vdW-DF2 run on N atom adsorbed on the clean Cu(110) surface, at an adsorbate coverage of 0.93 per square nanometre (remark: the same calculation in r2SCAN+rVV10 missed its lab check) finished: adsorption energy, defined as E(adsorbate/surface) − E(surface) − E(free adsorbate) = -3.59 eV, adsorption energy using one-half the total energy of free N2 as the zero = 1.52 eV
r²SCAN+rVV10 run on Cl diffusion along the coincidence interface of Rh(111) with two sheets of graphene, 13:16 surface unit cell match, twist angle 13.9°, graphene strain -1.6% and -1.6% (remark: the same calculation in r2SCAN missed its lab check; an idealized interface) finished: migration barrier of the Cl_Rh–V_Rh complex in the [-101] direction = 1.37 eV, migration barrier of the Cl_Rh–V_Rh complex in the [1-21] direction = 1.37 eV, Cl interstitial(cy) migration barrier along [-101] = 0.70 eV, Cl interstitial(cy) migration barrier along [1-21] = 0.70 eV
ωB97M-V without VV10//ωB97X-D3(BJ) run on gaseous TeMe(NEt2), name: (diethylamido)(methyl)tellurium (remark: not checked against measurements) finished: static isotropic electronic polarizability α_iso = 16.8 Å³
RPBE run on O diffusion along the coincidence interface of Rh(111) with O-terminated α-quartz SiO2(0001), domain-matched at 13:4 surface unit cells, 13.9° twist, SiO2 carrying strains of -1.5% and -1.5% (remark: the same calculation in r2SCAN missed its lab check; an idealized interface; some host atoms leave their sites in the lowest form) finished: energy penalty for interstitial occupancy by O relative to its most stable state there = 0.05 eV
PBEsol on rescaled r²SCAN geometries run on hexagonal Ti2AlC in P6_3/mmc, hexagonal, N in an interstitial position, most stable position, N coordination: 3 Al + 2 Ti, N precursor: NH3, by-product: H2 (remark: not checked against measurements) finished: energy of solution ΔE_sol (ZPE not included) = -0.19 eV, heat of solution with the ZPE correction calculated in r2SCAN = -0.60 eV
G0W0@ωB97X-D3(BJ)//ωB97X-D3(BJ) run on gaseous Sn(OMe)4, name: tetramethoxotin finished: ionization energy of occupied level 1, counted from the highest, degenerate levels grouped = 10.7 eV
TASK on r²SCAN+rVV10 geometries run on MoTe2 (2H polytype, P63/mmc) containing 2.6×10²⁰ As atoms per cm³ on 1% of its Te lattice sites, layered bulk crystal, periodic neutral dopants, pristine r2SCAN+rVV10 cell, no SOC (remark: not checked against measurements) finished: fraction of the conduction band edge state on arsenic = 0.1 %, exchange splitting of the conduction band minimum (minority minus majority spin) = 0.001 eV
RPBE//rev-vdW-DF2 run on Ni(CO)4 on the Ni-terminated (100) surface of δ-Ni2Si (axes b < a < c) bearing 13.4 Si atoms per nm², simulation cell of 1.05 nm² in the surface plane (remark: the same calculation in rev-vdW-DF2 missed its lab check on clean surfaces; the surface itself rearranges; an adsorbed state may be short-lived; it may split as it lands) finished: ΔE_ads relative to the clean surface (positive = weaker adsorption) = 1.20 eV
HSE06 run on interstitial H at the Σ9 (221)[1-10] symmetric tilt grain boundary in diamond-cubic Si, q = 0, 1 solute atom per 1.33 nm² (remark: not checked against measurements) finished: min E_seg vs. interstitial solute in bulk Si (E_seg < 0: segregation favored) = -0.25 eV
r²SCAN+rVV10//rev-vdW-DF2 run on the reaction Nb(CH3)3Cl2* → Nb(CH2)(CH3)2Cl2* + H* on Si-terminated NbSi2(10-12) precovered with 7.8 Cl per nm², 1.53 nm² cell (remark: the same calculation in rev-vdW-DF2 missed its lab check on clean surfaces' barriers; the layer has a lower arrangement that the search missed; the surface itself rearranges; the layer rearranges into a higher form than its reference, and a lower one may exist; it binds differently on the clean surface) finished: change in transition-state energy from the clean surface, with both energies relative to the gas = 2.50 eV
optB88-vdW//rev-vdW-DF2 run on reaction Si2Cl6* → 2 SiCl3* on Si-terminated IrSi(011) (axes b < a < c) precovered with 7.6 Si per nm², simulation cell of 1.57 nm² in the surface plane (remark: the same calculation in rev-vdW-DF2 missed its lab check on clean surfaces' barriers; only an estimate, as no saddle converged; the clean surface's value is doubtful; it binds differently on the clean surface) finished: change in transition-state energy from the clean surface, with both energies relative to the gas = 0.11 eV
r²SCAN+rVV10 run on α-cristobalite SiO2(101) surface with 4.9 single silanol groups/nm², reaction Sn-O-H* + InMe3 → Sn-O-InMe2* + CH4 (next cycle's ligand exchange; following O-H* + SnCl4 → O-SnCl3* + HCl and then O-SnCl3* + H2O → O-SnCl2(OH)* + HCl and then O-SnCl2(OH)* + H2O → O-SnCl(OH)2* + HCl and then O-SnCl(OH)2* + H2O → O-Sn(OH)3* + HCl; the grafted Sn is bonded to one O and one OH of the surface), periodic cell with a 1.63 nm² cross section (remark: other bonds change too; the starting surface has a lower form) finished: change in the supercell dipole moment along the outward surface normal from the pre-reaction surface to the TS = 0.05 e Å, vacuum-referenced highest occupied level of the reacted slab once any volatile product has desorbed = -6.70 eV, energy of the slab's lowest unoccupied state relative to the vacuum level after reaction and removal of any gas-phase product = -3.00 eV, net change over the step in the simulation cell's out-of-plane dipole (positive outwards, initial surface to final surface, any gas-phase product removed) = 0.13 e Å